First-principles data

WGe2 (tungsten digermanide) in I4/mmm (+1% biaxial strain in the (100) plane, other dimensions held) was studied in CHGNet 0.3.0 (machine-learned potential) (remark: without LO-TO splitting), where its highest Γ-point phonon frequency equals 198 cm⁻¹.
Within MACE-MPA-0 (machine-learned potential), Nb2CaSrO6 in P4/mmm (remark: without LO-TO splitting) is found to have a highest Γ-point phonon frequency of 653 cm⁻¹.
Sn4AgAu2Cu in P2/m was studied in SevenNet-l3i5 (machine-learned potential) (remark: without LO-TO splitting), where its highest Γ-point phonon frequency equals 162 cm⁻¹.
Within PET-OMat-S (machine-learned potential), Al2GaAsSb2 in Imm2 (remark: without LO-TO splitting) is found to have a highest Γ-point phonon frequency of 335 cm⁻¹.